Calculated properties

gaseous ZnMe(SiH3) (name: methyl(silyl)zinc) was studied in ωB97X-D3(BJ), where its Hirshfeld charge on the Zn atom equals 0.42 e, its Hirshfeld charge on the methyl ligand equals -0.24 e and its Hirshfeld charge on the silyl ligand equals -0.18 e. substitutional Ta at a lattice site 4.5 Å below the stepped Rh(211) surface was studied in rev-vdW-DF2, where its height of Ta above the clean surface's top atoms equals -4.53 Å, its displacement of Ta from the lattice site equals 0.02 Å, its distance from Ta to the nearest Rh equals 2.68 Å, its Bader charge of Ta equals 1.44 e and its largest displacement of a host atom equals 0.06 Å. Within DD-RSH-CAM, Er<sub>Si</sub> in 4H-carborundum (at the 2a Wyckoff position with 4 C nearest neighbours, average distance 1.88 Å) (remark: this method missed its lab check) is found to have a highest stable charge of 1 e and a lowest stable charge of -1 e. An O atom (bonded to 2 In and 1 Ga; 2.47 Å from the defect) at an O vacancy (charge 0; the missing O was bonded to 1 In and 2 Ga; nearest metals Ga at 1.6 Å, Ga at 1.6 Å, In at 2.1 Å, Zn at 3.2 Å and In at 3.2 Å) in amorphous 2:1:1 indium-gallium-zinc oxide was studied in r2SCAN (remark: not checked against measurements; a learned potential made the glass; with the core hole its sign may differ), where its initial-state O 1s binding-energy shift (relative to its element's mean in the defect-free film) equals -0.04 eV and its initial-state O 1s binding-energy shift (relative to the same atom without the defect) equals 0.05 eV. a single gas-phase pair of neutral Tc and Cs atoms (lowest electronic state found, unrestricted calculation) was studied in scalar-relativistic r2SCAN, where its net number of unpaired spins (0.9 Å apart) equals 0.00, its net number of unpaired spins (1 Å apart) equals 0.00, its net number of unpaired spins (1.1 Å apart) equals 0.00, its net number of unpaired spins (1.2 Å apart) equals 0.00, its net number of unpaired spins (1.3 Å apart) equals 2 and its net number of unpaired spins (1.4 Å apart) equals 2. Within optB88-vdW//rev-vdW-DF2, Ti(N(CH3)2)2(HCl)(NH) adsorbed on N/Ti-terminated TiN(100) (remark: the same calculation in rev-vdW-DF2 missed its lab check) is found to have a formation energy (against Ti(s), CH4(g), NH3(g), HCl(g) and H2(g)) of -0.45 eV. Within transition-state theory on ωB97M-V//r2SCAN+rVV10, butanethiol adsorbed on Cl-covered α-cristobalite SiO<sub>2</sub>(101) (Cl coverage 4.9 nm⁻²) (lateral cell area: 1.63 nm²) (remark: not checked against measurements) is found to have a log10 of the rate constant of molecular desorption in s⁻¹ (150 °C) of 12.4. layered hexagonal (held flat) GaN with Zn on 6.25% of the cation sites and compensating vacancies on 2.08% of the N sites (stress-free, one quasi-random Ga45Zn3N47 cell) was studied in PBEsol (remark: not checked against measurements), where its lattice constant a equals 3.326 Å and its lattice constant c equals 4.688 Å. gaseous Mo(MeCp)(CO) (name: carbonyl(methylcyclopentadienyl)molybdenum) was studied in ωB97X-D3(BJ) (remark: a ground state's spin is unsure), where its zero-point energy equals 3.288 eV. Within G₀W₀@r2SCAN + r2SCAN relaxation energies, Co<sub>i</sub> in ordered Ga<sub>0.125</sub>Al<sub>0.875</sub>N in Cm, no. 8 (ordered phase of the alloy) (remark: a lower state may be missing; less sure for a partly filled d or f shell; an unsure finite-size correction; the host's gap may be too narrow; not converged with the cell's size; not checked against measurements) is found to have a transition level above valence band (+3/+2) of 0.99 eV. Within a collision-limit estimate on PBE0-D3(BJ), the gas-phase reaction InMe2(nPr) → InMe2 + nPr (remark: not checked against measurements) is found to have a log10 of an upper bound on the high-pressure rate constant in s⁻¹ (200 °C) of -6.6, a log10 of an upper bound on the high-pressure rate constant in s⁻¹ (300 °C) of -2.0 and a log10 of an upper bound on the high-pressure rate constant in s⁻¹ (400 °C) of 1.2. Within ωB97X-D3(BJ), the product complex for the gas-phase protonolysis reaction WOF<sub>4</sub> + HI → WOF<sub>3</sub>I + HF (calculated as a singlet) is found to have a H-F distance (bond that the reaction forms) of 0.94 Å and a H-F Mayer bond order (bond that the reaction forms) of 0.90. A freestanding (100) thin film (t = 4.04 nm) of iridium in Fm-3m, no. 225 (21-layer slab at 300 K, current in the [011] direction) was studied in RPBE on rescaled r2SCAN geometries (remark: not checked against measurements; a lower magnetic state may have been missed), where its ballistic conductance per width (Fermi level shifted by -0.2 eV) equals 85.2 G₀/nm, its ballistic conductance per width (Fermi level shifted by -0.1 eV) equals 85.6 G₀/nm, its ballistic conductance per width (Fermi level shifted by +0.1 eV) equals 89.8 G₀/nm and its ballistic conductance per width (Fermi level shifted by +0.2 eV) equals 91.1 G₀/nm. the gas-phase dissociative electron attachment e⁻ + IrH2F → IrHF + H⁻ was studied in PBE0-D3(BJ)//ωB97X-D3(BJ) (remark: not checked against measurements; a ground state's spin is unsure), where its thermochemical threshold energy at 0 K equals 2.50 eV. Within DD-r2SCAN, interstitial Ta in β-Si3N4 in P63/m (in its lowest form at each charge) (remark: the supercell may bias an open shell's anisotropy; not checked against measurements) is found to have a slope of the formation energy with tensile biaxial strain in the (001) plane (charge 0) of 50 meV/% and a slope of the formation energy with tensile strain under uniaxial stress along [100] (charge 0) of 15 meV/%. Within rev-vdW-DF2//r2SCAN+rVV10, the ligand transfer F* + Si(CH3)4 → CH3* + SiF(CH3)3, which hands CH3 to a top Hf atom (originally bonded to 5 F and 3 O) on fluorinated m-HfO<sub>2</sub>(-111) with 18.3 F/nm² (lateral cell area of 1.31 nm²) (remark: r2SCAN+rVV10 missed its lab check on barriers; a higher saddle may lie on the way; other bonds change too; the starting site has a lower form; the surface is metastable, as it has a lower form) is found to have an activation barrier (from the adsorbed state) of 1.66 eV, a transition-state energy (relative to the separated reactants) of 1.36 eV and a reverse barrier (from the adsorbed products) of 0.77 eV.